DFT results

Within PET-MAD, by classical dynamics, K2NaRhF6 [Fm-3m] (element: K, temperature: 600, vacancies: 2) (remark: an upper limit) is found to have a log10 K self-diffusivity (or upper limit) in MD simulations with a universal machine-learned force field at T = 600 K and 2% K-site vacancy concentration of -7.78 cm²/s and a log10 partial ionic conductivity of potassium at 600 K with 2% of K sites unoccupied (MD with a universal ML force field, value or upper bound) of -3.18 S/cm.